crystal; symmetry; system; functional; theoretical energy band gap [eV]
trigonal W2TaS4Se2; P3m1, trigonal; +2.25% biaxial strain parallel to (0001); HSE03; 0.0
monoclinic C4H6N10; P2_1/c, monoclinic; -; HSE06+D3(BJ); 2.4
monoclinic Sn2Fe2Ag4Se7S; Pm, monoclinic; at 2 GPa; HSE06 hybrid DFT; 1.2
monoclinic C10H10F4N2Pt; C2/m, monoclinic; -; HISS; 2.5